Calculated properties

We ran PBEsol on orthorhombic AgCu₃Ni₂AlSn [Pmm2] (1 + 1 superlattice) and found that its cell volume per atom is 13.1 Å³/atom.